Simulation summary

ecandrewsite (zinc metatitanate), Y_Ti defect, 1 out of 8 | BEEF-vdW | net spin magnetisation per cell 0.986 μ_B | maximum spin magnetic moment on a single atom 0.071 μ_B
InZnAuBa (R3m, No. 160), N_i⁰ defect, 32-atom cell, μ_i = μ_i(pure element) | DFT-r2SCAN | E_form -0.6 eV
Ba2CuP2O8 (C2/m), (001) surface, 6.6 Å film | DFT-r2SCAN (remark: not the ground state) | calculated VBM–CBM gap 1.4 eV
(10-10)-oriented Al3RhNb2 surface (P63/mmc, No. 194), slab thickness = 4.5 Å | HSE12 | electron work function 3.8 eV